Computed values

HSE06 ΔSCF on r2SCAN geometries predicts that Tc_i in diamond cubic Si (Fd-3m, #227) (charge +1, atom: Tc with 10 Si at 2.43 to 2.74 Å, part of the defect) (remark: such values missed their lab check, which had only other elements; one k-point can split like atoms by about 0.3 eV) has a Tc 3d core-level binding energy shift relative to substitutional Tc on the Si site in charge state -1 of 1.99 eV.